{"compound": "SnHf3O8", "space_group": "No. 115", "method": "WC", "calculated smallest direct gap [eV]": 2.642}
{"compound": "TlSbS3", "space_group": "No. 62", "method": "MACE-MPA-0 (machine-learned potential)", "remark": "without LO-TO splitting", "ω_max(Γ) [cm^-1]": 276}
{"compound": "AgAuPd2", "space_group": "No. 12", "method": "PBE", "smallest first-neighbour distance of palladium [Å]": 2.847, "longest Pd–neighbour distance in the first coordination sphere [Å]": 2.865}
{"compound": "AlB2P2Sb", "space_group": "P3m1", "system": "at 5 GPa", "method": "PBE", "atomic volume [Å3/atom]": 16}